Simulation summary

r2SCAN meta-GGA gives Si impurity at the Σ9 (221)[1-10] symmetric tilt grain boundary in body-centered cubic Mo (most stable solute configuration, Γ = 1/0.89 atoms/nm²) a shortest Si-Mo distance from the solute of 2.40 Å, a Bader charge of the Si solute of -0.60 e and a Voronoi volume of the Si solute of 14.2 Å³.